Relaxed structures from a DFT study of ZnO (P63mc); wurtzite structure, in biaxial tension in (11-20)

They can include metastable forms, forms that only their symmetry keeps from distorting, and reference structures, such as a clean host or a free molecule. Many lattices were held, and may come from another functional.

The crystal (ZnO), relaxed in r2SCAN with its biaxial tensile strain held at 0.8% and its other strains free:
{"group": "Cmc2_1", "cell": {"a": 3.211, "b": 5.657, "c": 5.258}, "sites": [["O", "4a", 0, 0.3354, 0.1226], ["Zn", "4a", 0, 0.3341, 0.5004]]}

The crystal (ZnO), relaxed in r2SCAN with its biaxial tensile strain held at 2% and its other strains free:
{"group": "Cmc2_1", "cell": {"a": 3.17, "b": 5.724, "c": 5.321}, "sites": [["O", "4a", 0, 0.1624, 0.6241], ["Zn", "4a", 0, 0.1643, 0.9989]]}

The crystal (ZnO), relaxed in r2SCAN with its biaxial tensile strain held at 4% and its other strains free:
{"group": "Cmc2_1", "cell": {"a": 3.109, "b": 5.836, "c": 5.425}, "sites": [["O", "4a", 0, 0.1592, 0.6258], ["Zn", "4a", 0, 0.1622, 0.9972]]}

The crystal (ZnO), relaxed in r2SCAN with its biaxial tensile strain held at 6% and its other strains free:
{"group": "Cmc2_1", "cell": {"a": 3.059, "b": 5.949, "c": 5.53}, "sites": [["O", "4a", 0, 0.1566, 0.627], ["Zn", "4a", 0, 0.1608, 0.996]]}

The crystal (ZnO), relaxed in r2SCAN with its biaxial tensile strain held at 8% and its other strains free:
{"group": "Cmc2_1", "cell": {"a": 3.02, "b": 6.061, "c": 5.634}, "sites": [["O", "4a", 0, 0.155, 0.6276], ["Zn", "4a", 0, 0.1601, 0.9954]]}

The crystal (ZnO), relaxed in r2SCAN with its biaxial tensile strain held at 10% and its other strains free:
{"group": "Cmc2_1", "cell": {"a": 2.99, "b": 6.173, "c": 5.738}, "sites": [["O", "4a", 0, 0.1536, 0.6276], ["Zn", "4a", 0, 0.1599, 0.9954]]}

The crystal (ZnO), relaxed in r2SCAN with its biaxial tensile strain held at 12% and its other strains free:
{"group": "Cmc2_1", "cell": {"a": 2.97, "b": 6.285, "c": 5.843}, "sites": [["O", "4a", 0, 0.1532, 0.6261], ["Zn", "4a", 0, 0.1603, 0.9969]]}

The crystal (ZnO), relaxed in r2SCAN with its biaxial tensile strain held at 16% and its other strains free:
{"group": "Cmc2_1", "cell": {"a": 2.992, "b": 6.51, "c": 6.051}, "sites": [["O", "4a", 0, 0.1491, 0.5663], ["Zn", "4a", 0, 0.1551, 0.0567]]}

The crystal (ZnO), relaxed in r2SCAN with its biaxial tensile strain held at 15% and its other strains free:
{"group": "Cmc2_1", "cell": {"a": 3.006, "b": 6.454, "c": 5.999}, "sites": [["O", "4a", 0, 0.1511, 0.5723], ["Zn", "4a", 0, 0.1545, 0.0507]]}

The crystal (ZnO), relaxed in r2SCAN with its biaxial tensile strain held at 14.5% and its other strains free:
{"group": "Cmc2_1", "cell": {"a": 2.968, "b": 6.426, "c": 5.973}, "sites": [["O", "4a", 0, 0.1511, 0.6085], ["Zn", "4a", 0, 0.1566, 0.0145]]}

The crystal (ZnO), relaxed in r2SCAN with its biaxial tensile strain held at 14.25% and its other strains free:
{"group": "Cmc2_1", "cell": {"a": 2.967, "b": 6.412, "c": 5.96}, "sites": [["O", "4a", 0, 0.1514, 0.6103], ["Zn", "4a", 0, 0.156, 0.0127]]}

The crystal (ZnO), relaxed in r2SCAN with its biaxial tensile strain held at 14% and its other strains free:
{"group": "Cmc2_1", "cell": {"a": 2.962, "b": 6.397, "c": 5.947}, "sites": [["O", "4a", 0, 0.1521, 0.617], ["Zn", "4a", 0, 0.1583, 0.006]]}

The crystal (ZnO), relaxed in r2SCAN with its biaxial tensile strain held at 13% and its other strains free:
{"group": "Cmc2_1", "cell": {"a": 2.963, "b": 6.341, "c": 5.895}, "sites": [["O", "4a", 0, 0.3469, 0.1239], ["Zn", "4a", 0, 0.3403, 0.4991]]}

The crystal (ZnO), relaxed in r2SCAN with its biaxial tensile strain held at 13.46% and its other strains free:
{"group": "Cmc2_1", "cell": {"a": 2.96, "b": 6.367, "c": 5.919}, "sites": [["O", "4a", 0, 0.1528, 0.6221], ["Zn", "4a", 0, 0.1594, 0.0009]]}

The crystal (ZnO), relaxed in PBEsol with its biaxial tensile strain held at 0.8% and its other strains free:
{"group": "Cmc2_1", "cell": {"a": 3.202, "b": 5.641, "c": 5.259}, "sites": [["O", "4a", 0, 0.1648, 0.6231], ["Zn", "4a", 0, 0.1657, 0.9999]]}

The crystal (ZnO), relaxed in PBEsol with its biaxial tensile strain held at 2% and its other strains free:
{"group": "Cmc2_1", "cell": {"a": 3.161, "b": 5.709, "c": 5.321}, "sites": [["O", "4a", 0, 0.3377, 0.1245], ["Zn", "4a", 0, 0.3356, 0.4985]]}

The crystal (ZnO), relaxed in PBEsol with its biaxial tensile strain held at 4% and its other strains free:
{"group": "Cmc2_1", "cell": {"a": 3.1, "b": 5.821, "c": 5.426}, "sites": [["O", "4a", 0, 0.159, 0.6264], ["Zn", "4a", 0, 0.1624, 0.9966]]}

The crystal (ZnO), relaxed in PBEsol with its biaxial tensile strain held at 6% and its other strains free:
{"group": "Cmc2_1", "cell": {"a": 3.049, "b": 5.932, "c": 5.53}, "sites": [["O", "4a", 0, 0.1564, 0.6276], ["Zn", "4a", 0, 0.1609, 0.9954]]}

The crystal (ZnO), relaxed in PBEsol with its biaxial tensile strain held at 8% and its other strains free:
{"group": "Cmc2_1", "cell": {"a": 3.005, "b": 6.044, "c": 5.634}, "sites": [["O", "4a", 0, 0.1543, 0.6282], ["Zn", "4a", 0, 0.1601, 0.9948]]}

The crystal (ZnO), relaxed in PBEsol with its biaxial tensile strain held at 10% and its other strains free:
{"group": "Cmc2_1", "cell": {"a": 2.972, "b": 6.156, "c": 5.739}, "sites": [["O", "4a", 0, 0.1529, 0.628], ["Zn", "4a", 0, 0.1599, 0.995]]}

The crystal (ZnO), relaxed in PBEsol with its biaxial tensile strain held at 12% and its other strains free:
{"group": "Cmc2_1", "cell": {"a": 2.952, "b": 6.268, "c": 5.843}, "sites": [["O", "4a", 0, 0.1526, 0.627], ["Zn", "4a", 0, 0.1599, 0.996]]}

The crystal (ZnO), relaxed in PBEsol with its biaxial tensile strain held at 14% and its other strains free:
{"group": "Cmc2_1", "cell": {"a": 2.946, "b": 6.38, "c": 5.947}, "sites": [["O", "4a", 0, 0.3483, 0.1182], ["Zn", "4a", 0, 0.3413, 0.5048]]}

The crystal (ZnO), relaxed in PBEsol with its biaxial tensile strain held at 16% and its other strains free:
{"group": "Cmc2_1", "cell": {"a": 2.984, "b": 6.492, "c": 6.052}, "sites": [["O", "4a", 0, 0.1489, 0.5629], ["Zn", "4a", 0, 0.155, 0.0601]]}

The crystal (ZnO), relaxed in PBEsol with its biaxial tensile strain held at 15% and its other strains free:
{"group": "Cmc2_1", "cell": {"a": 2.983, "b": 6.436, "c": 6.0}, "sites": [["O", "4a", 0, 0.1498, 0.5858], ["Zn", "4a", 0, 0.1551, 0.0372]]}

The crystal (ZnO), relaxed in PBEsol with its biaxial tensile strain held at 14.5% and its other strains free:
{"group": "Cmc2_1", "cell": {"a": 2.957, "b": 6.408, "c": 5.974}, "sites": [["O", "4a", 0, 0.1505, 0.6065], ["Zn", "4a", 0, 0.1561, 0.0165]]}

The crystal (ZnO), relaxed in PBEsol with its biaxial tensile strain held at 14.25% and its other strains free:
{"group": "Cmc2_1", "cell": {"a": 2.946, "b": 6.394, "c": 5.961}, "sites": [["O", "4a", 0, 0.1511, 0.615], ["Zn", "4a", 0, 0.1572, 0.008]]}

The crystal (ZnO), relaxed in PBEsol with its biaxial tensile strain held at 13.28% and its other strains free:
{"group": "Cmc2_1", "cell": {"a": 2.946, "b": 6.34, "c": 5.91}, "sites": [["O", "4a", 0, 0.152, 0.6226], ["Zn", "4a", 0, 0.1591, 0.0004]]}

The crystal (ZnO), relaxed in RPBE with its biaxial tensile strain held at 0.8% and its other strains free:
{"group": "Cmc2_1", "cell": {"a": 3.294, "b": 5.796, "c": 5.398}, "sites": [["O", "4a", 0, 0.1649, 0.6227], ["Zn", "4a", 0, 0.166, 0.0003]]}

The crystal (ZnO), relaxed in RPBE with its biaxial tensile strain held at 2% and its other strains free:
{"group": "Cmc2_1", "cell": {"a": 3.259, "b": 5.865, "c": 5.463}, "sites": [["O", "4a", 0, 0.1627, 0.6238], ["Zn", "4a", 0, 0.165, 0.9992]]}

The crystal (ZnO), relaxed in RPBE with its biaxial tensile strain held at 4% and its other strains free:
{"group": "Cmc2_1", "cell": {"a": 3.206, "b": 5.98, "c": 5.57}, "sites": [["O", "4a", 0, 0.3402, 0.1252], ["Zn", "4a", 0, 0.3363, 0.4978]]}

The crystal (ZnO), relaxed in RPBE with its biaxial tensile strain held at 6% and its other strains free:
{"group": "Cmc2_1", "cell": {"a": 3.164, "b": 6.095, "c": 5.677}, "sites": [["O", "4a", 0, 0.3423, 0.1258], ["Zn", "4a", 0, 0.3371, 0.4972]]}

The crystal (ZnO), relaxed in RPBE with its biaxial tensile strain held at 8% and its other strains free:
{"group": "Cmc2_1", "cell": {"a": 3.129, "b": 6.21, "c": 5.784}, "sites": [["O", "4a", 0, 0.3437, 0.1257], ["Zn", "4a", 0, 0.3375, 0.4973]]}

The crystal (ZnO), relaxed in RPBE with its biaxial tensile strain held at 10% and its other strains free:
{"group": "Cmc2_1", "cell": {"a": 3.109, "b": 6.325, "c": 5.891}, "sites": [["O", "4a", 0, 0.1556, 0.6241], ["Zn", "4a", 0, 0.1633, 0.9989]]}

The crystal (ZnO), relaxed in RPBE with its biaxial tensile strain held at 12% and its other strains free:
{"group": "Cmc2_1", "cell": {"a": 3.099, "b": 6.44, "c": 5.998}, "sites": [["O", "4a", 0, 0.1542, 0.6144], ["Zn", "4a", 0, 0.1612, 0.0086]]}

The crystal (ZnO), relaxed in RPBE with its biaxial tensile strain held at 11% and its other strains free:
{"group": "Cmc2_1", "cell": {"a": 3.1, "b": 6.382, "c": 5.945}, "sites": [["O", "4a", 0, 0.345, 0.1215], ["Zn", "4a", 0, 0.3371, 0.5015]]}

The crystal (ZnO), relaxed in RPBE with its biaxial tensile strain held at 14% and its other strains free:
{"group": "Cmc2_1", "cell": {"a": 3.125, "b": 6.555, "c": 6.105}, "sites": [["O", "4a", 0, 0.1516, 0.5627], ["Zn", "4a", 0, 0.1584, 0.0603]]}

The crystal (ZnO), relaxed in RPBE with its biaxial tensile strain held at 11.44% and its other strains free:
{"group": "Cmc2_1", "cell": {"a": 3.098, "b": 6.408, "c": 5.968}, "sites": [["O", "4a", 0, 0.3453, 0.1198], ["Zn", "4a", 0, 0.3374, 0.5032]]}
